Al1 Na1 S2 in I4<sub>1</sub>/amd | SevenNet-l3i5+D3(BJ) (machine-learned potential) | formation energy from the elements -1.20 eV per atom
Mg1 O2 Zn1 in Cm | MACE-MPA-0 (machine-learned potential) | formation energy from the elements -2.17 eV per atom